{"formula": "MnSc₂Se₄", "sg": "C2/m", "xc": "DFT-r2SCAN", "calculated min. direct gap [eV]": 1.03}
{"formula": "SrMg₂ZnF₈", "sg": "Cmmm", "xc": "DFT-r2SCAN", "EFG V_zz (Sr) [×10²¹ V/m²]": 6.15, "η of the EFG at Sr": 0.35, "absolute value of the nuclear quadrupole coupling constant of strontium [MHz]": 45.3, "max. NQR freq. (Sr) [MHz]": 7.48, "EFG V_zz (Mg) [×10²¹ V/m²]": 1.39, "η of the EFG at Mg": 0.73}
{"formula": "GeS", "sg": "R3m", "xc": "r2SCAN+rVV10", "valence-band separation E_v1 − E_v2 [eV]": 2.61}
{"formula": "Ti₄NiGaN₂", "sg": "P6̄m2", "xc": "DFT-r2SCAN", "Ni local moment [μ_B]": 0.16}
{"formula": "BaAg₄Au₈", "sg": "I4/mmm", "xc": "DFT-r2SCAN", "Im ε_inter at ħω = 0.5 eV": 89, "Im ε_inter at ħω = 0.75 eV": 74, "Im ε_inter at ħω = 1 eV": 47, "Im ε_inter at ħω = 1.25 eV": 28, "Im ε_inter at ħω = 1.5 eV": 20, "Im ε_inter at ħω = 2 eV": 11}
{"formula": "Th2ScAl3", "sg": "P63/mmc", "xc": "DFT-r2SCAN", "volume per atom [Å³/atom]": 23.1}
{"formula": "CaNb₃S₆", "sg": "P6₃22", "xc": "DFT-r2SCAN", "D(E_F) [per eV per atom]": 0.38}
{"formula": "Ni₅IrGe₂", "sg": "Pbam", "xc": "DFT-r2SCAN", "calculated band gap E_g [eV]": 0.00}
{"formula": "C₇H₁₀S₂", "sg": "Fdd2", "xc": "r2SCAN+rVV10", "CBM effective mass [m_0]": 4.20}
{"formula": "LaScGa4", "sg": "P6/mmm", "xc": "DFT-r2SCAN", "lightness in the CIE L*a*b* color space": 79, "color coordinate a*": -6, "b* (CIELAB color)": 5, "CIE 1976 a,b chroma": 8}
{"formula": "BaGaWO₅", "sg": "C2/c", "xc": "r2SCAN+U", "average QTAIM atomic volume of Ba [Å^3]": 23.4, "average QTAIM atomic volume of Ga [Å^3]": 9.2, "average QTAIM atomic volume of W [Å^3]": 9.7, "average QTAIM atomic volume of O [Å^3]": 14.5}
{"formula": "Sr₃Cu₂Ge₄", "sg": "C2/m", "xc": "DFT-r2SCAN", "Im ε_inter at ħω = 0.5 eV": 16, "Im ε_inter at ħω = 0.75 eV": 20, "Im ε_inter at ħω = 1 eV": 13, "Im ε_inter at ħω = 1.25 eV": 11, "Im ε_inter at ħω = 1.5 eV": 9.6, "Im ε_inter at ħω = 2 eV": 13}
{"formula": "Fe₄CoPt₃", "sg": "I4/mmm", "xc": "DFT-r2SCAN", "NN Fe–Co separation [Å]": 2.59, "NN Fe–Pt separation [Å]": 2.59}
{"formula": "KY(SO₄)₂", "sg": "R3̄", "xc": "DFT-r2SCAN", "EFG V_zz (S) [×10²¹ V/m²]": -3.24, "η of the EFG at S": 0.00, "absolute value of the nuclear quadrupole coupling constant of sulfur [MHz]": 5.43, "max. NQR freq. (S) [MHz]": 2.72}
{"formula": "CuMnNbS4", "sg": "Imma", "xc": "DFT-r2SCAN", "formation energy from the elements [eV per atom]": -0.92}
{"formula": "La4Mg3Pd", "sg": "P4/mmm", "xc": "DFT-r2SCAN", "calculated band gap E_g [eV]": 0.00}